Simulation summary

## beryllium-doped ZnO, hexagonal BN-like polymorph with planarity enforced, 25% cation-site doping, no applied stress, one SQS realization with cell contents Zn₃₆Be₁₂O₄₈
r²SCAN+rVV10 results
effective coordination number of Zn: 4.0
average bond length of Zn: 1.980 angstrom
effective coordination number of Be: 3.0
average bond length of Be: 1.608 angstrom
effective coordination number of O: 2.8
average bond length of O: 1.793 angstrom

## w-ZnO:Be with Be at 25% of cation sites, (0001) film, +2% biaxial strain, one Zn₃₆Be₁₂O₄₈ SQS
r²SCAN+rVV10 results
effective coordination number of Zn: 4.0
average bond length of Zn: 1.973 angstrom
effective coordination number of Be: 3.9
average bond length of Be: 1.699 angstrom
effective coordination number of O: 3.4
average bond length of O: 1.858 angstrom

## wurtzite ZnO with La on 4.17% of the cation sites and compensating vacancies on 2.08% of the cation sites, stress-free, one quasi-random Zn45La2O48 cell
r²SCAN+rVV10 results
effective coordination number of Zn: 4.0
average bond length of Zn: 1.970 angstrom
effective coordination number of La: 4.5
average bond length of La: 2.348 angstrom
effective coordination number of O: 3.8
average bond length of O: 1.974 angstrom

## (Na, Al)-codoped w-ZnO with Na on 8.33% and Al on 8.33% of cation sites, no applied stress, one SQS realization with cell contents Zn₄₀Na₄Al₄O₄₈
r²SCAN+rVV10 results
effective coordination number of Zn: 3.9
average bond length of Zn: 1.961 angstrom
effective coordination number of Na: 4.0
average bond length of Na: 2.185 angstrom
effective coordination number of Al: 4.0
average bond length of Al: 1.795 angstrom

## rock salt ZnO with Li on 8.33% of the cation sites and In on 8.33% of the cation sites, stress-free, one quasi-random Zn40Li4In4O48 cell
r²SCAN+rVV10 results
effective coordination number of Zn: 5.9
average bond length of Zn: 2.128 angstrom
effective coordination number of In: 6.0
average bond length of In: 2.157 angstrom
effective coordination number of Li: 5.7
average bond length of Li: 2.174 angstrom

## ZrO₂ with the monoclinic P21/c structure, Zn acceptors on 3.12% of the cation sublattice, O-site vacancies (1.56%) providing charge compensation, in-plane cell vectors of the polar phase's (111) plane scaled by +2% biaxial strain, own orientation of lowest energy, one special quasi-random Zr₃₁ZnO₆₃ cell
r²SCAN+rVV10 results
effective coordination number of Zn: 5.6
average bond length of Zn: 2.124 angstrom
effective coordination number of Zr: 6.6
average bond length of Zr: 2.138 angstrom
effective coordination number of O: 3.4
average bond length of O: 2.135 angstrom

## beryllium-doped Zn₀.₆₇Mg₀.₃₃O, hexagonal BN-like polymorph with planarity enforced, 16.7% cation-site doping, no applied stress, one SQS realization with cell contents Zn₂₄Mg₁₆Be₈O₄₈
r²SCAN+rVV10 results
effective coordination number of Zn: 4.3
average bond length of Zn: 2.006 angstrom
effective coordination number of Mg: 4.5
average bond length of Mg: 2.006 angstrom
effective coordination number of Be: 2.9
average bond length of Be: 1.636 angstrom

## layered hexagonal phase of ZnO containing sodium at 16.7% and aluminum at 16.7% of the cation sites, constrained to stay flat, no applied stress, one SQS realization with cell contents Zn₃₂Na₈Al₈O₄₈
r²SCAN+rVV10 results
effective coordination number of Zn: 4.3
average bond length of Zn: 2.021 angstrom
effective coordination number of Na: 4.9
average bond length of Na: 2.204 angstrom
effective coordination number of Al: 4.4
average bond length of Al: 1.852 angstrom

## rock salt ZnO with Ti on 2.08% of the cation sites and compensating vacancies on 2.08% of the cation sites, stress-free, one quasi-random Zn46TiO48 cell
r²SCAN+rVV10 results
effective coordination number of Zn: 5.9
average bond length of Zn: 2.124 angstrom
effective coordination number of Ti: 6.0
average bond length of Ti: 1.975 angstrom
effective coordination number of O: 5.8
average bond length of O: 2.120 angstrom

## zinc blende ZnO with Cd on 16.7% of the cation sites, stress-free, one quasi-random Zn40Cd8O48 cell
r²SCAN+rVV10 results
effective coordination number of Zn: 4.0
average bond length of Zn: 1.970 angstrom
effective coordination number of Cd: 4.0
average bond length of Cd: 2.171 angstrom
effective coordination number of O: 3.9
average bond length of O: 1.990 angstrom

## zincblende ZnO with 33.3% Ca cation substitution, no applied stress, one SQS realization with cell contents Zn₃₂Ca₁₆O₄₈
r²SCAN+rVV10 results
effective coordination number of Zn: 4.0
average bond length of Zn: 1.981 angstrom
effective coordination number of Ca: 4.0
average bond length of Ca: 2.214 angstrom
effective coordination number of O: 3.7
average bond length of O: 2.029 angstrom

## polar Pca2₁ Hf₀.₅Zr₀.₅O₂ containing Zn on 3.12% of cation sites together with compensating O-site vacancies on 1.56% of O sites, (111) film, -2% biaxial strain, one Zr₁₆Hf₁₅ZnO₆₃ SQS
r²SCAN+rVV10 results
effective coordination number of Zn: 4.9
average bond length of Zn: 2.064 angstrom
effective coordination number of Hf: 6.7
average bond length of Hf: 2.114 angstrom
effective coordination number of Zr: 6.7
average bond length of Zr: 2.131 angstrom